| Crystal | System | Theory | Remark | Trap depth below the GaN conduction band edge, -2/-3 transition [eV] | -2/-3 trap level above the valence band edge of amorphous HfO$_{2}$ [eV] | Trap depth below the conduction band of amorphous HfO$_{2}$, -2/-3 transition [eV] |
|---|---|---|---|---|---|---|
| Ga vacancy near the HfO$_{2}$/GaN(0001) interface | 1.6 Å into the GaN from interface 2 (N-face (000-1) GaN against HfO$_{2}$), site bonded to 4 N | hybrid DFT (HSE06) | one site in one model; a metastable level; includes a wider rearrangement of the stack; not converged with the cell's size; this method missed its lab check | 1.67 | 2.21 | 3.35 |